Simulation summary

When the (100) surface plane of CaMgIn (space group Pnma) (7.7 Å film) is calculated with r2SCAN+SOC, the work function is 3.03 eV. We ran PBEsol on the (10-10) surface plane of PdZn5 (space group P-62m) (12.2 Å film) and found that its work function is 4.05 eV. We ran r2SCAN on the (101) surface of Sr5Au4Ge (space group P4/mmm) (11.0 Å film) and found that its work function is 3.18 eV. We ran r2SCAN on the (100) surface of Ta2MoGa2 (space group P4/mbm) (13.4 Å film) and found that its work function is 4.50 eV. When the (11-20) surface plane of MgYAu4Zn2 (space group R-3m) (9.0 Å film) is calculated with BEEF-vdW, the work function is 4.43 eV. When the (100) surface plane of ErPdAsP (space group P4/nmm) (5.8 Å film) is calculated with PBEsol, the work function is 4.24 eV. When the (10-10) surface plane of TiRhP (space group P-62m) (21.5 Å film) is calculated with HSE06, the work function is 3.67 eV. We ran HISS on the (010) surface of EuIrSn2 (space group Cmcm) (5.5 Å film) and found that its work function is 3.34 eV. We ran vdW-DF-cx on a (001)-cut slab of VPd (about 12 Å thick, with Co for the outermost Pd) and found that its work function is 4.23 eV. When the (110) surface plane of RuRh4Al5 (space group P4/mmm) (4.2 Å film) is calculated with BEEF-vdW, the work function is 4.95 eV. We ran r2SCAN+D3(BJ) on a two-dimensional structure of TiMoSe4 (space group Cm) (2 layers) and found that its work function is 5.83 eV. We ran HSE06 on the (101) surface of RhSn2 (space group I4/mcm) (8.5 Å film) and found that its work function is 4.49 eV. We ran PBEsol on the (010) surface plane of CrIrCo2 (space group Cmcm) (8.8 Å film) (remark: doubtful) and found that its work function is 5.09 eV. When the (110) surface plane of Pt4Sn (space group I4/m) (8.9 Å film) is calculated with HSE06, the work function is 4.97 eV. We ran PBEsol on the (100) surface plane of Hf4AlP (space group I422) (13.1 Å film) and found that its work function is 3.28 eV. When the (11-20) surface plane of Cu6Zn (space group R-3) (10.1 Å film) is calculated with HSE06, the work function is 4.26 eV.